compound & symmetry & system & functional & calculated smallest direct gap [eV] \\
\hline
HgS$_2$Se$_2$Zn$_3$ & R3m, No. 160 & - & LMBJ & 1.373 \\
bromine (Br) & Cmce, No. 64 & - & HSE06+D3(BJ) & 2.615 \\
C$_5$H$_4$N$_2$O$_2$ & P2$_1$/m, No. 11 & - & HSE06+D3(BJ) & 4.362 \\
Cl$_6$In$_2$KY & R3, No. 146 & shear strain of +3% between the [1-100] and [0001] directions & r²SCAN & 4.084 \\
disilicon dinitride oxide (Si$_2$N$_2$O) & Cmc2$_1$, No. 36 & shear strain of +2.4% between the [100] and [001] directions & r2SCAN+D4 & 5.592 \\
Br$_2$Cl$_4$Cs$_2$Te & I4/mmm, No. 139 & - & DD-RSH-CAM & 4.577 \\
InS$_3$Sc$_3$Se$_3$ & R3, No. 146 & - & MS0 & 2.104 \\
Br$_2$Cl$_2$Cs$_2$F$_2$Si & Fmmm, No. 69 & - & HSE06 & 5.187 \\